Task: estimate the r2SCAN result for Sc$_2$Co$_2$Ga$_{10}$H in Fmm2 (no spin).
Answer: ρ 6.70 g/cm^3, atomization energy per atom 3.55 eV/atom and DOS at E$_F$ 0.274 per eV per atom